CuZrSc2O (No. 123); DFT (r2SCAN); wavelength at the reflectance minimum 570 nm; dip reflectance 47 %
Al2Pd4TiHf (No. 187); DFT (r2SCAN); wavelength at the reflectance minimum 480 nm; dip reflectance 42 %